{"compound": "Si(111):H with one H on every top-layer Si atom, after uptake of 1.7 HCl per nm²", "system": "1.15 nm² cell", "method": "r2SCAN+rVV10", "remark": "a rebuilt layer, which a real surface needn't reach; from a provisional projection", "mean ICOHP of the intact back bonds to Si before the modification (surface Si bonded to 1 H of the added atoms) [eV]": -5.55, "mean ICOHP of the intact back bonds to Si after the modification (surface Si bonded to 1 H of the added atoms) [eV]": -5.68}
{"compound": "amorphous InGaZnO_x (In/Ga/Zn molar ratio 5/1/6)", "system": "O atom (bonded to 1 In, 1 Ga and 2 Zn at 1.86 to 2.24 Å), defect-free, quenched sample 5", "method": "HSE06 on r2SCAN geometries", "remark": "such values missed their lab check; a learned potential made the glass", "quadrupole coupling C_Q of ¹⁷O [MHz]": -4.11}
{"compound": "4H-carborundum", "space_group": "No. 186", "system": "substitutional Cl on the C site next to substitutional Sc on the Si site, 4H polytype, charge +1, spin 1/2, on the quasi-cubic site of C and the quasi-cubic site of Si, about Cs symmetry, nucleus: Cl with 3 Si at 2.24 to 2.53 Å and 1 Sc at 2.49 Å, part of the defect, 2.53 Å from the atom with the most spin", "method": "r2SCAN on HSE06 geometries", "remark": "the sign means little, as η is near 1", "quadrupole coupling eQVzz/h of ³⁵Cl [MHz]": 15.6}
{"compound": "Ge(111):H (1 H per top Ge)", "system": "etch step Cl2(g) → Cl (on a further Ge) + Cl (on a further Ge), with the surface's Ge-Ge and Ge-Ge parted, and Ge-H formed (the first reaction of Cl2 near the Ge-Ge back bond of (*Ge)2GeCl2; once the site has reacted with 1 HCl), 1.25 nm² cell", "method": "rev-vdW-DF2//r2SCAN+rVV10", "remark": "r2SCAN+rVV10 missed its lab check on barriers; a lower path may exist; another bond may react more easily", "activation barrier (from the adsorbed state) [eV]": 0.33, "transition-state energy (relative to the separated reactants) [eV]": -0.01, "reverse barrier [eV]": 1.08, "overall barrier (largest rise from any state to a later one) [eV]": 0.33}
{"compound": "F interstitial near the amorphous HfO2/amorphous InGaZn4O7 interface", "system": "1.9 Å into the amorphous HfO2 from interface 1, bonded to 3 Hf at charge +1, bonded to 4 Hf at charge -1", "method": "hybrid DFT (HSE06)", "remark": "one site in one model; includes a wider rearrangement of the stack; involves a charge at which the stack's own anions bond to each other; the defect moves or rebonds away from this site; this method missed its lab check", "transition level above valence band of amorphous InGaZn4O7 (+1/-1) [eV]": 1.31, "transition level below conduction band of amorphous InGaZn4O7 (+1/-1) [eV]": 1.16, "transition level above valence band of amorphous HfO2 (+1/-1) [eV]": 1.07, "transition level below conduction band of amorphous HfO2 (+1/-1) [eV]": 4.48}
{"compound": "m-hafnium dioxide", "system": "substitutional Pd on the Hf site, charge -1, spin 1/2, about C1 symmetry, nucleus: O with 1 Pd at 1.97 Å and 2 Hf at 2.02 to 2.11 Å, 1.97 Å from the atom with the most spin", "method": "hybrid DFT (HSE06)", "isotropic ¹⁷O hyperfine coupling a [MHz]": -15.9, "axial ¹⁷O hyperfine coupling b (A∥ = a + 2b) [MHz]": -4.22, "quadrupole coupling eQVzz/h of ¹⁷O [MHz]": -6.13, "field-gradient asymmetry η": 0.22, "net spin on the atom (in its Voronoi cell) [electrons]": 0.021, "net s spin on the atom (in its PAW sphere) [electrons]": 0.002}
{"compound": "Ge₁ on bare wurtzite ZnO(10-10)", "method": "r2SCAN+rVV10", "remark": "a lower site may have been missed", "distance to the nearest O atom (at the easiest hop's saddle) [Å]": 2.00, "height above the clean surface's outermost atom (at the easiest hop's saddle) [Å]": 1.45, "Bader charge (at the easiest hop's saddle) [e]": 0.71, "magnitude of its Hirshfeld spin moment (at the easiest hop's saddle) [μB]": 0.00}
{"compound": "otherwise H-covered diamond(110)", "system": "reaction H(g) + F* → HF(g) (abstraction by a radical) at a surface C atom, a neighbouring C bears H, 1.07 nm² cell", "method": "transition-state theory on rev-vdW-DF2//r2SCAN+rVV10", "remark": "r2SCAN+rVV10 missed its lab check on barriers", "log10 of the rate of crossing the barrier in s⁻¹ (from the gas at 1 Torr, per free site, 700 °C)": 3.5, "log10 of the rate of crossing the barrier in s⁻¹ (from the gas at 1 Torr, per free site, 900 °C)": 3.9, "log10 of the rate of crossing the barrier in s⁻¹ (from the gas at 1 Torr, per free site, 1100 °C)": 4.2}
{"compound": "SiH2(NHtBu)2 adsorbed on α-cristobalite SiO2(101) with 4.9 F per nm²", "system": "coverage 0.61 per nm², intact", "method": "r2SCAN+rVV10", "net Bader charge on the adsorbate [e]": 0.05, "vacuum level shift on adsorption [eV]": -0.35}
{"compound": "the reaction SiH2I2* → SiH2I* + I* on Si-terminated tetragonal MoSi2(112) precovered with 8.1 Cl per nm²", "system": "1.24 nm² cell", "method": "harmonic transition-state theory on RPBE//rev-vdW-DF2", "remark": "the layer has a lower arrangement that the search missed; the surface itself rearranges; the layer rearranges into a higher form than its reference, and a lower one may exist; may include a further rebuilding of the surface; the barrier may be too low, as DFT didn't follow the whole path", "log10 of the reaction probability per collision from the gas (300 °C, if the layer doesn't block it)": -31.7}
{"compound": "amorphous Ta2O5 with 4.7 OH per nm²", "system": "C atom (in C6H18N3Ta; bonded to 3 H and N; one of 6 alike) of the adsorbed product of the step O-H* + O-Ta(NMe2)4* → (O)2Ta(NMe2)3* + HNMe2 (earlier: Ta(NMe2)5 binds at O-H and loses NMe2 as HNMe2), coverage 0.79 per nm²", "method": "HSE06 ΔSCF on r2SCAN+rVV10 geometries", "remark": "not checked against measurements; one small patch, and a learned potential made the glass; the surface is metastable, as it has a lower form; the product may have lower forms", "core-level C 1s binding-energy shift (relative to C bonded to 3 H and N in gaseous Ta(NMe2)5) [eV]": -0.02}
{"compound": "AlH2I* → AlH2* + I* on Al/Cu-terminated θ-CuAl2(101)", "method": "harmonic transition-state theory on rev-vdW-DF2", "remark": "this method missed its lab check on barriers; the saddle has no imaginary mode on a rigid slab", "log10 of the forward rate constant in s⁻¹ (200 °C)": 12.7, "log10 of the forward rate constant in s⁻¹ (300 °C)": 12.8, "log10 of the forward rate constant in s⁻¹ (400 °C)": 12.9, "log10 of the backward rate constant in s⁻¹ (300 °C, per site at unit coverages)": 10.9, "log10 of the reaction probability per collision from the gas (300 °C)": 0.0}
{"compound": "gold dialuminide", "space_group": "No. 225", "system": "free-standing (110) slab, 1.06 nm thick,, 5 atomic layers, 300 K, current along [001]", "method": "RPBE on rescaled r2SCAN geometries", "remark": "not checked against measurements", "ballistic conductance per width [G₀/nm]": 9.36, "ballistic conductance per cross-sectional area [×10¹⁵ S/m²]": 0.673, "ratio to the bulk's ballistic conductance per area": 0.926, "ratio to the bulk's conductivity (at the same constant relaxation time)": 0.650}
{"compound": "aqueous equilibrium [Pb(HO2)(H2O2)(OH)(H2O)] + HO2⁻ ⇌ [Pb(HO2)3]⁻ + 2 H2O", "system": "ligand, in any protonation state: peroxide", "method": "PBE0-D3(BJ)/SMD//B3LYP-D4 with 12 explicit outer waters", "remark": "the same calculation in ωB97M-V/SMD missed its lab check; the method's mean absolute error on like measurements is 3.3 log units", "log10 of the binding constant at 25 °C": 2.4}
{"compound": "an O vacancy with added H near the interface of amorphous ZrO2 on amorphous Al2O3", "system": "5.2 Å into the amorphous Al2O3 from interface 1", "method": "hybrid DFT (HSE06)", "remark": "one site in one model; the passivant doesn't stay bonded at the defect; this method missed its lab check", "isotropic Al-27 hyperfine coupling of the atom with the most spin (charge state +2) [MHz]": 475.7}
{"compound": "the aqueous cleavage of the Si-Si bond of SiH(SiH3)2-SiH3 (a cluster model of silicon) by HF2⁻", "system": "1 further explicit water, etchant at 1 mol/L, associative path", "method": "ωB97M-V/SMD//B3LYP-D4", "remark": "this method missed its lab check; rough, as its top isn't a saddle; with so few waters the barrier may be far off", "Gibbs energy barrier at 25 °C (largest rise from the reactants or any minimum reached first) [kJ/mol]": 115.5, "log10 of the Eyring rate per bond in s⁻¹ (25 °C, 1 mol/L of etchant)": -7.5, "log10 of the second-order Eyring rate constant per bond in L mol⁻¹ s⁻¹ (25 °C, dilute limit)": -7.5}
{"compound": "amorphous In-Zn-O with In:Zn = 1:5", "system": "Zn atom (bonded to 4 O; 3.26 Å from the defect) at interstitial H (charge +1; as a hydroxyl; nearest metals Zn at 2.4 Å, Zn at 2.6 Å, Zn at 2.6 Å, Zn at 2.8 Å and Zn at 2.9 Å)", "method": "DFT (r2SCAN)", "remark": "such values missed their lab check; a learned potential made the glass; includes a lasting rearrangement of the glass", "quadrupole coupling C_Q of ⁶⁷Zn [MHz]": 24.0, "field-gradient asymmetry η": 0.80}
{"compound": "α-quartz germanium oxide", "space_group": "No. 152", "system": "substitutional Y on the Ge site next to substitutional Y on the Ge site, charge 0, atom: O with 1 O at 1.47 Å, 1 Ge at 1.81 Å and 1 Y at 2.52 Å, part of the defect", "method": "r2SCAN ΔSCF", "remark": "such values missed their lab check", "initial-state part of the O 1s shift (relative to the perfect crystal) [eV]": 1.83}
{"compound": "ordered Mg0.5Zn0.5Se", "space_group": "No. 115", "system": "substitutional Co on the Mg site, an ordered alloy", "method": "hybrid DFT (HSE06)", "remark": "a charge may not be stable; this method missed its lab check", "highest stable charge [e]": 0.00, "lowest stable charge [e]": -1}
{"compound": "the reaction Ti(CH3)Cl* → TiCl* + CH3* on Al-terminated Al3Ti(110) precovered with 5.7 Al(CH3) per nm²", "system": "1.4 nm² cell", "method": "harmonic transition-state theory on RPBE//rev-vdW-DF2", "remark": "the layer has a lower arrangement that the search missed; the saddle has no imaginary mode on a rigid slab; the search may have missed a lower arrangement of the layer", "log10 of the forward rate constant in s⁻¹ (200 °C)": 5.4, "log10 of the forward rate constant in s⁻¹ (300 °C)": 6.7, "log10 of the forward rate constant in s⁻¹ (400 °C)": 7.6}
{"compound": "dimerized Si0.5Ge0.5(100)-2×1 with one H adsorbed at each end of every dimer", "system": "reaction Si-H* + Sn(NMe2)4 → Si-Sn(NMe2)3* + HNMe2 (ligand exchange on a hydrogen-ended surface), 1.22 nm² cell", "method": "r2SCAN+rVV10", "remark": "not checked against measurements; includes a rearrangement after desorption; one random arrangement of the alloy", "desorption energy of the gaseous product [eV]": -0.05}
{"compound": "gaseous AlHCl2", "system": "name: dichlorohydridoaluminium", "method": "binary-encounter-Bethe (BEB) theory on Hartree-Fock orbitals with an ωB97M-V threshold", "remark": "this method missed its lab check", "peak total electron-impact ionization cross section [Å²]": 9.18}
{"compound": "V_Ga close to the coherent Al0.5Ga0.5N/GaN(0001) heterointerface, Al0.5Ga0.5N strained to GaN", "system": "6.2 Å into the GaN from interface 1, the Ga face, (0001), of GaN against Al0.5Ga0.5N, at a site bonded to 4 N", "method": "hybrid DFT (HSE06)", "remark": "one site in one model; a metastable level; a broken-symmetry spin state; this method missed its lab check", "transition level above valence band of GaN (+1/0) [eV]": 0.70, "transition level below conduction band of GaN (+1/0) [eV]": 2.51, "transition level above valence band of Al0.5Ga0.5N (+1/0) [eV]": 1.17, "transition level below conduction band of Al0.5Ga0.5N (+1/0) [eV]": 2.97}
{"compound": "WF6/GaN(10-10)-(OH,H) with one OH on every top Ga and one H on every top N", "system": "coverage 1.01 per nm², intact", "method": "r2SCAN+rVV10", "remark": "not checked against measurements; at best metastable, as a reacted form is lower in r2SCAN+rVV10; a bond of the surface opens", "adsorption energy (negative if bound) [eV]": -1.43}